DFT results

Li-Zn-Ga compound LiZnGa$_2$ (P2/m, no. 10) / MACE-MPA-0 (machine-learned potential) / arithmetic mean of the Voigt and Reuss shear moduli 12.67 GPa / Young's modulus (Voigt–Reuss–Hill average) 34.92 GPa / Poisson's ratio (Voigt–Reuss–Hill average) 0.378 / aggregate compressional wave velocity V$_P$ 3.426 km/s / shear sound speed (polycrystalline) 1.519 km/s / Debye temperature (elastic) 202.5 K
HfVO4 (P-4m2) / GGA-PBE / largest local magnetic moment (spin contribution) 1.045 Bohr magnetons
TiVSe2Te2, sheet / HSE / largest local magnetic moment (spin contribution) 1.735 Bohr magnetons
strontium chromium tantalum oxide Sr$_4$CrTaO$_8$ (Cmmm, no. 65) / PBE+U / heat of formation -3.20 eV per atom
Ba2AuInCl8 (P4mm), at 2 GPa / PBE+D4 (remark: doubtful) / DOS near E$_F$ (about ±0.4 eV) 0.175 states/eV per atom
orthorhombic tridymite (SiO2) (C2221), +3.38% shear strain between [001] and [010] / GGA-PBE / avg. NN distance r$_{NN}$ 1.631 Å / minimum distance from O to its nearest neighbors 1.625 Å / maximum first-shell bond length around oxygen 1.638 Å
ordered Si$_{1.5}$Ge$_{0.5}$C (Pmm2, no. 25), +1.6% biaxial strain parallel to (010) / SCAN (remark: doubtful) / DOS near E$_F$ (about ±0.4 eV) 0.132 states/eV per atom
ScGa3N4 (Pm-3m), +1.5% biaxial strain in the (110) plane / GGA-PBE (remark: without LO-TO splitting) / highest phonon wavenumber at q = 0 (without LO–TO splitting) 550 cm⁻¹
tantalum vanadium nitride Ta$_2$VN$_3$ (Pmn2$_1$, no. 31) / PET-OMat-S (machine-learned potential) / heat of formation -1.19 eV per atom
NiS (Fm-3m), +1% biaxial strain in the (001) plane / WC / electronic density of states at the Fermi level N(E$_F$) 0.662 states/eV per atom / Fermi velocity averaged over the Fermi surface 6.867 10⁵ m/s
Bi7Sb (R3m), +1% uniaxial strain along [0001] / GGA-PBE / E(ε) − E(0) 0.245 meV atom⁻¹ / applied uniaxial stress (σ > 0 for tension) 0.220 GPa
La2ZrTiO7 (Cmc21), +1% uniaxial strain along [100] / GGA-PBEsol / calculated band gap 2.91 eV
rammelsbergite (NiAs2) (Pnnm), +3.6% uniaxial strain along [010] / GGA-PBEsol / DOS near E$_F$ (about ±0.2 eV) 0.423 states/eV per atom / E(ε) − E(0) 13.66 meV atom⁻¹ / applied uniaxial stress (σ > 0 for tension) 7.410 GPa
WReSe4 (P21/m), at 2 GPa / PBE+D3(BJ) / DOS near E$_F$ (about ±0.4 eV) 0.319 states/eV per atom
rubidium platinum hydride Rb$_2$PtH$_4$ (I4/mmm, no. 139) / GGA-PBEsol / average volume per atom 20.2 Å³ per atom
ScB$_3$N$_4$ (Pmm2, no. 25), constrained to the AlB$_3$N$_4$ lattice / LDA / DOS near E$_F$ (about ±0.2 eV) 0.203 states/eV per atom
lithium titanium tungsten oxide Li$_2$TiWO$_6$ (R3, no. 146) / PW91 / hole effective mass m$_h$* harmonically averaged over directions 1.862 m_0 / arithmetic mean of the Voigt and Reuss shear moduli 45.71 GPa / Young's modulus (Voigt–Reuss–Hill average) 116.7 GPa / elastic stiffness coefficient c$_{11}$ 220.4 GPa / elastic stiffness coefficient c$_{12}$ 95.88 GPa
Pb5S4Te (I-4m2) / HSE / calculated direct band gap 0.929 eV
ordered Ga$_{0.2}$Al$_{0.8}$N (R3m, no. 160) / GGA-PBEsol / softest optical mode frequency at q = 0 (negative if unstable) 109.2 cm⁻¹ / relative permittivity ε$_r$ (electronic contribution, averaged over directions) 4.859 / isotropically averaged refractive index n(λ → ∞) 2.204 / birefringence (n$_e$ − n$_o$) -0.003
ordered Zr$_{0.25}$Ti$_{0.75}$O$_2$ (P$\bar{4}$m2, no. 115), under uniaxial strain of +1.5% in the [001] direction / GGA-PBEsol / calculated direct band gap 2.199 eV
Pb-Bi compound PbBi (Pm$\bar{3}$m, no. 221) / GGA-PBEsol / mass density 11.45 g/cc / avg. NN distance r$_{NN}$ 3.397 Å / a 3.923 Å / min. NN distance for Pb 3.397 Å
titanium tin platinum sulfide TiSn$_2$PtS$_8$ (P2/m, no. 10) / PBE+D3(BJ) / DOS near E$_F$ (about ±0.4 eV) 0.168 states/eV per atom
WMoN (I41md), +2% uniaxial strain along [110] / GGA-PBE / calculated band gap 0.00 eV
cadmium manganese telluride CdMn$_3$Te$_4$ (R3m, no. 160), +2.4% biaxial strain parallel to (0001) / GGA-PBE / largest local magnetic moment (spin contribution) 4.375 Bohr magnetons / E(ε) − E(0) 7.351 meV atom⁻¹ / mean in-plane stress (negative in compression) 1.496 GPa